Computed values

Within DFT (r2SCAN), Hf$_{0.35}$Al$_{0.31}$Si$_{0.26}$Zr$_{0.08}$O$_{1.85}$ glass (remark: a learned potential made the glass) is found to have a static relative permittivity of 10.4.

aluminum hafnium lanthanum oxynitride glass (Hf/(Al+Hf+La) = 0.37, La/(Al+Hf+La) = 0.09, N/(N+O) = 0.15) was studied in DFT (r2SCAN) (remark: a learned potential made the glass), where its static relative permittivity equals 16.1.